According to hybrid DFT (HSE06), monoclinic BiAuOS (P2₁) has a theoretical minimum vertical gap between the valence and conduction bands of 1.98 eV, a theoretical band-gap energy (incl. SOC) of 1.60 eV and a theoretical direct gap Eg,dir with spin-orbit coupling included of 1.61 eV.
At the r²SCAN+U level, monoclinic Mn₃OF₅ (P2/m) shows a theoretical minimum vertical gap between the valence and conduction bands of 0.47 eV.